Calculated properties

## As1 Ga1 In2 P2 (P3m1)
PBE+D3(BJ) results
theoretical energy of the lowest unoccupied state relative to the highest occupied state: 0.083 eV